DFT results

With r2SCAN meta-GGA, we obtain for monoclinic Ag3IO6 (C2/m) a theoretical density of 6.41 g/cm³, a formation energy with respect to competing phases of 62 meV/atom, a cohesive energy of 2.87 eV/atom and a density of states at the Fermi energy of 0.30 per eV per atom.

With r2SCAN+rVV10, we obtain for tetragonal MgHgSn2As4 (I-4) a theoretical density of 5.71 g/cm³, a formation energy with respect to competing phases of 13 meV/atom and a cohesive energy of 2.93 eV/atom.

Calculations on tetragonal KTlIn2Se4 (I422) with r2SCAN+rVV10 yield a net magnetization of 0.0 μB/atom.

Calculations on the (310) surface of Tl2PtSe2 (Pbam) with r2SCAN+rVV10 yield a γ_surf of 0.5 J/m2.